DFT results

amorphous InGaZnO4 of low density (4.75 g/cm³), Zn atom (with a share of the trapped electrons; neighbours O at 1.93, 1.94 and 2.03 Å; nearest metal In at 2.64 Å; 1.99 Å from the defect) at an O vacancy holding one H (charge -1; as H on metal; the missing O was bonded to 1 In, 1 Ga and 1 Zn; nearest metals In at 2.0 Å, Zn at 2.0 Å, Ga at 2.0 Å, Ga at 3.0 Å and Zn at 3.7 Å) | LAK ΔSCF on r²SCAN geometries (remark: not checked against measurements; a learned potential made the glass; it may ionize in a larger cell; metals trap two of the electrons, and in HSE06 such forms are almost never as stable as charge +1; without the cell's charged background, about 0.2 eV higher per unit of positive charge) | core-level Zn 2p binding-energy shift (relative to its element's mean in the defect-free film) -0.91 eV